Crystal, Space group, System, Theory, Strain energy E_s [meV atom⁻¹], Tension-positive uniaxial stress [GPa]
NiCoFe, P3m1, "+2% uniaxial strain along [0001], other dimensions held", MEAM (force field), 4.520, 6.260